Simulation summary

Crystal	Space group	Case	Theory	Electron affinity χ [eV]
AlIn4P5(100) slab	I-4m2	6.1-Å-thick slab	DFT (LDA)	4.87